Simulation summary

formula, case, functional, remark, result
bare Ru(0001), "reaction Ru(dmbd)(CO)3 → Ru(dmbd)(CO)2* + CO* (Ru(dmbd)(CO)3 = tricarbonyl(2,3-dimethylbutadiene)ruthenium) at a full inhibitor layer of ethanol (bound by EtOH → C2H5O* + ½ H2; 5.7 per nm²), less one molecule per cell,, 1.57 nm² cell", optB88-vdW//r2SCAN+rVV10, "not checked against measurements; the inhibitors move aside, over an unknown barrier", "reaction energy before product desorption, relative to the separated reactants -1.63 eV"
decomposition of surface-bound SiHF3 to surface-bound SiF3 and hydrogen adatom on Mo(110), -, rev-vdW-DF2, not checked against measurements, "energy change of the surface reaction, each species adsorbed on its own -1.62 eV"